Relaxed structures from a DFT study of atomic H adsorbed on Si-terminated CoSi2(111) precovered with 3.4 (EtCp) per nm²

They can include metastable forms and reference structures, such as a clean host or a free molecule. Learned potentials proposed many of the starting structures, and made any amorphous part.

A slab (C35Co48H45Si96), relaxed in rev-vdW-DF2 with the first 72 atoms held:
224
Lattice="13.1029 0 0 -6.5515 11.3475 0 0 0 30" pbc="T T F"
Si 4.368 0 6
Si 10.919 0 6
Si 1.092 1.891 6
Si 7.643 1.891 6
Si -2.184 3.783 6
Si 4.368 3.783 6
Si 1.092 5.674 6
Si 7.643 5.674 6
Si -2.184 7.565 6
Si 4.368 7.565 6
Si -5.46 9.456 6
Si 1.092 9.456 6
Co 2.184 0 6.772
Co 8.735 0 6.772
Co -1.092 1.891 6.772
Co 5.46 1.891 6.772
Co 2.184 3.783 6.772
Co 8.735 3.783 6.772
Co -1.092 5.674 6.772
Co 5.459 5.674 6.772
Co -4.368 7.565 6.772
Co 2.184 7.565 6.772
Co -1.092 9.456 6.772
Co 5.459 9.456 6.772
Si 0 0 7.544
Si 6.551 0 7.544
Si 3.276 1.891 7.544
Si 9.827 1.891 7.544
Si 0 3.783 7.544
Si 6.551 3.783 7.544
Si -3.276 5.674 7.544
Si 3.276 5.674 7.544
Si 0 7.565 7.544
Si 6.551 7.565 7.544
Si -3.276 9.456 7.544
Si 3.276 9.456 7.544
Si 2.184 0 9.088
Si 8.735 0 9.088
Si -1.092 1.891 9.088
Si 5.46 1.891 9.088
Si 2.184 3.783 9.088
Si 8.735 3.783 9.088
Si -1.092 5.674 9.088
Si 5.459 5.674 9.088
Si -4.368 7.565 9.088
Si 2.184 7.565 9.088
Si -1.092 9.456 9.088
Si 5.459 9.456 9.088
Co 0 0 9.861
Co 6.551 0 9.861
Co 3.276 1.891 9.861
Co 9.827 1.891 9.861
Co 0 3.783 9.861
Co 6.551 3.783 9.861
Co -3.276 5.674 9.861
Co 3.276 5.674 9.861
Co 0 7.565 9.861
Co 6.551 7.565 9.861
Co -3.276 9.456 9.861
Co 3.276 9.456 9.861
Si 4.368 0 10.633
Si 10.919 0 10.633
Si 1.092 1.891 10.633
Si 7.643 1.891 10.633
Si -2.184 3.783 10.633
Si 4.368 3.783 10.633
Si 1.092 5.674 10.633
Si 7.643 5.674 10.633
Si -2.184 7.565 10.633
Si 4.368 7.565 10.633
Si -5.46 9.456 10.633
Si 1.092 9.456 10.633
Si -0.008 0.021 12.162
Si 3.265 1.895 12.18
Si 9.799 1.895 12.186
Si 0.008 3.809 12.177
Si 6.55 3.773 12.167
Si -3.269 5.683 12.17
Si 3.281 5.653 12.185
Si 0.004 7.561 12.178
Si 6.534 7.567 12.181
Si -3.254 9.473 12.172
Si 3.27 9.46 12.17
Si 0.018 11.321 12.186
Co 10.906 0.008 12.937
Co 1.083 1.909 12.947
Co -2.179 3.785 12.93
Co 7.638 5.666 12.922
Co -5.453 9.472 12.92
Co 4.396 0.033 12.954
Co 7.607 1.882 12.976
Co 4.38 3.751 12.963
Co 1.112 5.697 12.978
Co -2.171 7.573 12.955
Co 4.334 7.561 12.97
Co 1.11 9.428 12.971
Si 2.186 0.014 13.649
Si 5.464 9.468 13.621
Si -1.099 1.903 13.698
Si 2.184 3.792 13.698
Si 8.74 3.786 13.662
Si -1.094 5.681 13.697
Si 5.463 5.665 13.659
Si -4.362 7.57 13.658
Si -1.09 9.453 13.702
Si 2.182 11.339 13.699
Si 5.461 1.895 13.813
Si 2.172 7.567 13.817
Si 10.94 0.027 15.242
Si 7.676 5.665 15.221
Si -5.406 9.477 15.224
Si 4.4 0.041 15.266
Si 1.013 1.908 15.265
Si 7.586 1.918 15.295
Si 4.412 3.747 15.274
Si -2.15 3.776 15.26
Si 1.081 5.731 15.319
Si -2.224 7.564 15.32
Si 4.298 7.589 15.276
Si 1.089 9.409 15.294
Co 2.221 0.002 15.915
Co 8.763 3.793 15.936
Co 5.452 5.679 15.929
Co 8.694 7.563 15.945
Co 5.497 9.459 15.871
Co 2.189 3.811 15.97
Co -1.101 5.649 15.967
Co -1.117 9.483 15.974
Co 2.17 11.343 15.982
Co 11.962 1.891 16.065
Co 5.45 1.927 16.332
Co 2.166 7.608 16.285
Si 6.532 7.563 16.494
Si 3.138 1.897 16.571
Si 9.771 1.893 16.574
Si 3.305 5.645 16.626
Si 0.011 11.297 16.627
Si 3.384 9.561 16.725
Si -6.493 11.305 16.693
Si 0.039 3.826 16.791
Si 6.635 3.912 16.773
Si -3.249 5.672 16.835
Si -0.172 7.562 16.849
Si -3.282 9.477 16.837
C 8.12 7.567 17.929
C 11.9 1.814 18.131
C 2.311 8.294 18.208
C 5.315 2.677 18.287
C 2.735 6.883 18.368
H 7.109 7.507 18.433
C 12.733 0.577 18.506
C 5.714 1.299 18.499
H 4.299 3.039 18.463
C 8.907 6.372 18.502
H 1.329 8.646 18.518
C -4.308 8.821 18.488
H 10.919 1.786 18.637
C -0.39 3.035 18.574
H -1.713 7.478 18.567
H -4.998 9.67 18.627
H 4.965 0.524 18.697
C 6.46 3.549 18.724
H 8.262 5.506 18.72
H 1.977 6.177 18.72
C 3.44 9.159 18.685
C -0.64 7.638 18.78
H 5.608 11.136 19.016
H -0.984 3.787 19.122
C 4.015 6.95 19.093
C 7.003 1.339 19.191
H 9.387 3.46 19.201
H 2.292 3.947 19.226
H -0.729 9.87 19.196
H 3.189 10.087 19.213
C 0.775 1.123 19.271
C 0.769 2.48 19.329
C 7.436 2.63 19.336
H 6.225 4.48 19.256
C 4.404 8.245 19.305
H -0.162 5.524 19.449
H 4.548 6.064 19.44
H 7.546 0.449 19.51
H 6.34 9.137 19.534
C -0.444 8.885 19.563
H 1.546 0.49 19.716
C -0.14 6.582 19.692
C -3.592 6.965 19.724
C -3.7 8.322 19.753
C 8.7 3.091 19.99
C 1.774 3.354 20.01
H 9.656 1.141 20.241
C 5.539 8.708 20.164
H 3.367 1.881 20.285
H -3.129 6.362 20.508
H 6.562 6.803 20.522
H 8.475 3.977 20.613
H 1.241 4.101 20.627
H -2.618 9.968 20.595
C 9.398 2.03 20.839
C 0.304 7.152 20.848
C 0.114 8.595 20.777
H 5.176 9.558 20.773
C 2.797 2.617 20.872
C -3.402 9.248 20.892
C 6.114 7.635 21.088
H -4.307 9.866 21.058
H 10.332 2.421 21.267
H 3.519 3.322 21.311
H 2.549 9.954 21.3
H 0.124 10.567 21.598
H 8.753 1.696 21.665
H 2.304 2.078 21.695
H 0.739 6.624 21.699
H 5.329 7.22 21.738
H 6.906 8.054 21.724
C 0.477 9.557 21.868
H -2.107 7.949 22.066
C -3.013 8.557 22.196
C 1.982 9.597 22.172
H 2.363 8.596 22.425
H -3.819 7.892 22.543
H -0.06 9.277 22.792
H -2.819 9.296 22.986
H 2.197 10.268 23.017
